Ba$_{3}$Zn$_{4}$Al$_{2}$ in C2/m | r²SCAN | nearest neighbours (Zn–Al): 2.56 Å | nearest neighbours (Ba–Zn): 3.42 Å
VAsO$_{2}$Cl in P2$_{1}$/m | r2SCAN+U | net magnetic moment: 0.0 μB/atom
calcite lutetium orthoborate | HSE | calculated band gap: 7.0 eV
Cs3KTe2 in P-4m2 | r2SCAN+rVV10 | energy above hull: 56 meV/atom | cohesive energy: 2.58 eV/atom | density: 3.49 g/cm³ | formation energy with spin-orbit coupling: -1.204 eV/atom
PdBiAs in P213 | r²SCAN | nearest neighbours (Pd–As): 2.55 Å | nearest neighbours (Bi–As): 2.76 Å
Nb$_{6}$NiRh in Pm-3 | r²SCAN | interband ε2 (3 eV): 18 | interband ε2 (5 eV): 12
PbGa$_{2}$Br$_{4}$ in Cmmm | HSE | calculated band gap: 1.8 eV
NiGeF$_{6}$ in R-3 | HSE | sizes of the largest moments within atomic spheres (Ni): 1.78 μB
MgNiGa$_{4}$O$_{8}$ in R3m | r2SCAN+U | nearest neighbours (Ga–O): 1.89 Å | nearest neighbours (Mg–O): 1.94 Å | nearest neighbours (Ni–O): 2.03 Å
RbCrGeS$_{3}$ in P2$_{1}$/m | r²SCAN | volume: 24 Å³/atom
Rh$_{4}$IrIn$_{5}$ in P4/mmm | r²SCAN | electrons per atom (filled shells, In 5p): 2.0 | band centre from the Fermi level (filled shells, In 5p): -4.30 eV
YMgCo$_{2}$Ni$_{2}$ in Imm2 | r²SCAN | calculated band gap: 0.0 eV
CdTe (cadmium(II) telluride) in I4/m | r2SCAN+rVV10 | distance to the next valence band: 0.33 eV
K4SrU3O12 in Im-3m | r²SCAN | bulk over shear modulus: 2.14 | longitudinal sound speed: 5.39 km/s | transverse sound speed: 2.89 km/s | mean sound speed: 3.23 km/s | Debye temperature: 378 K | minimum lattice thermal conductivity: 0.96 W/(m K)
Fe13Si3 in Pm-3m | r²SCAN | net magnetic moment: 1.9 μB/atom
Mg$_{6}$NiCu$_{5}$ in Immm | r²SCAN | interband ε2 (3 eV): 5.4 | interband ε2 (5 eV): 3.5